Calculated properties

We ran EAM (force field) on Mo2W3Ta2 (R-3m) and found that its volume is 16.4 A^3/atom.
We ran PET-OMat-S (machine-learned potential) on SnLu2Se (R-3m) and found that its elastic tensor component C44 is 49.83 GPa, its Hill-averaged Poisson ratio is 0.340, its vL (polycrystal) is 3.252 km s⁻¹, its speed of sound (shear waves, polycrystal) is 1.603 km s⁻¹ and its Debye temperature (elastic) is 181.4 K.
We ran LDA on In2PdRh (Fm-3m) (remark: without LO-TO splitting) and found that its maximum zone-center phonon frequency (no LO-TO splitting) is 169 cm⁻¹.
We ran OFR2 on Ga2Ti2Fe (P4/mbm) (+3% biaxial strain in the (001) plane, other dimensions held) and found that its density of states N(E) averaged over approximately EF ± 0.2 eV is 0.662 states/eV per atom, its spin polarization near the Fermi level is 4.73 % and its maximum spin magnetic moment on a single atom is 2.228 μ_B.
When Sn6CoMn5 (Immm) is calculated with HSE (remark: doubtful), the ΔEf is -0.01 eV atom⁻¹.
We ran PET-OMAD-S (machine-learned potential) on TaTi5 (P-62m) (-2.4% uniaxial strain along [0001]) and found that its volume is 16.7 A^3/atom.
When ZnPtCoTi (I-4m2) is calculated with OFR2, the density of states N(E) averaged over approximately EF ± 0.4 eV is 0.371 states/eV per atom and the maximum spin magnetic moment on a single atom is 1.306 μ_B.
When PbSiGe2 (Amm2) is calculated with MS1, the density of states N(E) averaged over approximately EF ± 0.2 eV is 0.051 states/eV per atom.
When In2Se (P-3m1) is calculated with WC (remark: doubtful: it includes the strain energy of another functional's geometry), the ΔE (vs. Pnnm phase) is -75.00 meV per atom.
We ran r²SCAN on Ag2ZnF4 (I4/mmm) and found that its average electron effective mass is 0.43 mₑ.
When Ni3CoHf4Ge4 (I-42m) (+2% biaxial strain in the (001) plane) is calculated with r²SCAN, the perpendicular strain ε⊥ along the (001) normal is -1.518 %.
When InAgMg5 (P4/mmm) is calculated with rSCAN, the density of states N(E) averaged over approximately EF ± 0.2 eV is 0.300 states/eV per atom.
When triiron silicide (Fm-3m) is calculated with r²SCAN+rVV10, the net magnetic moment μ is 1.61 μ_B/atom. In the lab, it shows a saturation moment per atom of 1.21 μB (D0_3 (AlFe3 type), 6.5 K).
We ran GGA-PBEsol on In2Cr2C (P6_3/mmc) (on the lattice of Mo2In2C) and found that its net magnetic moment μ is 0.40 μ_B/atom.
When InCaI3 (R3m) is calculated with AM05, the ΔEf is -1.15 eV atom⁻¹.
When CoMn5 (Pmmm) is calculated with GGA-PBEsol, the volume is 10.3 A^3/atom.
When VScB2O6 (R-3) is calculated with PET-OMat-S (machine-learned potential), the elastic tensor component C44 is 69.95 GPa, the Hill-averaged Poisson ratio is 0.296, the vL (polycrystal) is 8.689 km s⁻¹, the speed of sound (shear waves, polycrystal) is 4.676 km s⁻¹ and the Debye temperature (elastic) is 724.9 K.
We ran SevenNet-0 (machine-learned potential) on Zn5S3Se2 (Cm) and found that its volume is 21.5 A^3/atom.
When AuNi4In (P-6m2) is calculated with GGA-PBEsol, the calculated energy band gap is 0.00 eV.
We ran r²SCAN on AuAlS2 (P42/m) and found that its hole effective mass (harmonic mean over directions) is 0.904 mₑ, its G_VRH is 7.77 GPa, its E_Hill is 19.18 GPa, its elastic tensor component C11 is 16.16 GPa and its elastic tensor component C12 is 0.60 GPa.
When Mn2FeSi2 (Immm) is calculated with vdW-DF-cx, the net magnetic moment μ is 1.32 μ_B/atom.
We ran r²SCAN on Cr2V2C3 (C2/m) (+0.5% biaxial strain in the (001) plane) and found that its lattice parameter a is 9.683 angstrom, its unit-cell parameter b is 2.911 angstrom, its lattice parameter c is 5.017 angstrom, its theoretical density is 5.859 g cm⁻³, its mean nearest-neighbour (NN) spacing is 1.968 angstrom and its smallest first-neighbour distance of carbon is 1.942 angstrom.
When W2N3 (P63/mmc) (+1.2% uniaxial strain along [0001]) is calculated with r²SCAN+D3(BJ), the average transverse strain is -0.027 %.
We ran LDA on cesium hexafluorobromate(V) (R-3m) and found that its ΔEf is -1.78 eV atom⁻¹.